DFT results

intermetallic LuAg2Al (Fm-3m) | PBEsol | mean atomic volume 18.4 A^3/atom
Ga2In2AsP3 (C2) | SCAN+rVV10 | mean atomic volume 23.2 A^3/atom